1. rhodium aluminide (RhAl) (Pm-3m, #221), copper impurity atoms dissolved, Δμi ≤ 0 and vacancy E_f ≥ 0 as the only bounds on the rich limits, no limits from other compounds: optB86b-vdW on r2SCAN geometries (remark: the same calculation in r2SCAN missed its lab check; this route is in doubt) Rh-rich equilibrium activation enthalpy of diffusion via V_Rh, with its most stable site as the zero of energy 7.56 eV, Q (V_Rh mechanism, equilibrium, Al-rich, from the most stable site) 3.22 eV